r²SCAN run on La6Ge3S14 (P3) finished: gap slope with pressure = -32.5 meV/GPa, computed gap slope with log volume = 2.08 eV, computed least direct gap slope with log volume = 1.15 eV, hydrostatic bulk modulus = 64.0 GPa
r2SCAN+rVV10 run on triclinic C10H8CdClN3O2 (P-1) finished: elastic constant (C44) = 2.8 GPa, elastic constant (C55) = 5.2 GPa, elastic constant (C66) = 5.5 GPa, elastic constant (C14) = -0.9 GPa, elastic constant (C15) = -2.7 GPa, elastic constant (C16) = 2.7 GPa
r²SCAN run on orthorhombic Mg6NiAu5 (Cmmm) finished: resistivity times mean free path along worst axis = 10.1 ×10⁻¹⁶ Ω m²
r2SCAN+rVV10 run on monoclinic Cs2InAcBr6 (P21/c) finished: field gradient Vzz (Cs) = -2.28 ×10²¹ V/m², field gradient's asymmetry (Cs) = 0.59, quadrupole coupling size (Cs) = 0.189 MHz, highest NQR line (Cs) = 0.039 MHz, field gradient Vzz (In) = 1.78 ×10²¹ V/m², field gradient's asymmetry (In) = 0.14
r²SCAN run on Co2Ni3 (R-3m) finished: plasma frequency = 7.21 eV, rms Fermi velocity = 4.66 ×10⁵ m/s, resistivity times mean free path = 5.49 ×10⁻¹⁶ Ω m², lowest plasma frequency = 6.09 eV, highest plasma frequency = 7.71 eV, resistivity times mean free path along best axis = 4.44 ×10⁻¹⁶ Ω m²
r²SCAN run on orthorhombic AmPt (Cmcm) finished: states at Fermi level with spin-orbit coupling = 1.54 per eV per atom
r²SCAN run on tetragonal LaCoSb2 (I4/mmm) finished: states at the Fermi level per eV per atom of its element (La 5d) = 0.24, states at the Fermi level per eV per atom of its element (La 4f) = 0.091, states at the Fermi level per eV per atom of its element (Co 3d) = 0.51, states at the Fermi level per eV per atom of its element (Sb 5s) = 0.022, states at the Fermi level per eV per atom of its element (Sb 5p) = 0.25
r²SCAN run on tetragonal ordered Ta0.5Nb2.5Rh (P-4m2) finished: bulk modulus = 218 GPa
r²SCAN run on La12Ru6Sn (Im-3) finished: electrons outside the atoms per formula unit = 0.55
r²SCAN run on HoAu3 (Pmmn) finished: states at Fermi level with spin-orbit coupling = 0.33 per eV per atom
r2SCAN+rVV10 run on alpha-ZnC2O4·2H2O finished: shear modulus = 17.1 GPa, Young's modulus = 44.4 GPa, Poisson ratio = 0.29, density = 2.72 g/cm³, hydrostatic bulk modulus = 22.5 GPa, universal anisotropy index = 5.0
r²SCAN run on hexagonal Y3Ag2In3 (P-62m) finished: field gradient Vzz (Y) = -4.04 ×10²¹ V/m², field gradient's asymmetry (Y) = 0.87, field gradient Vzz (Ag) = 2.69 ×10²¹ V/m², field gradient's asymmetry (Ag) = 0.00, field gradient Vzz (In) = -10.0 ×10²¹ V/m², field gradient's asymmetry (In) = 0.12